First-principles data

| Compound | Case | Method | Remark | Energy relative to the polar phase [meV per 5-atom cell] |
|---|---|---|---|---|
| ML α-In<sub>2</sub>Se<sub>3</sub> | at +4% biaxial strain, in a form with sixfold metals and the middle anion moved along a lattice vector, on the polar form's lattice | DFT-LDA | not checked against measurements | 81.93 |
| α-In<sub>2</sub>Se<sub>3</sub>-structured In<sub>2</sub>S<sub>3</sub> single layer | at -1% biaxial strain, in a form with sixfold metals and the middle anion moved towards a lower metal, on the polar form's lattice | DFT-LDA | not checked against measurements | -77.16 |
| α-In<sub>2</sub>Se<sub>3</sub>-structured Ga<sub>2</sub>S<sub>3</sub> single layer | at +4% biaxial strain, in a form that is polar, but stacked as AbBaC, on the polar form's lattice | DFT-LDA | not checked against measurements | 3.99 |